Computed values

We ran PBEsol against the same mixture on NaSrMg (P3m1) (compare: mixture) and found that its PBEsol energy relative to the mixture of competing phases is 29 meV per atom.
We ran PBEsol against the same mixture relaxed again on Li2NiSi (F-43m) (compare: mixture) and found that its PBEsol energy relative to the mixture of competing phases is 36 meV per atom.